amorphous La<sub>29</sub>Al<sub>5.9</sub>Zr<sub>2.3</sub>Hf<sub>2</sub>O<sub>60.9</sub> / r2SCAN meta-GGA (remark: a learned potential made the glass) / zero-frequency dielectric constant 26.3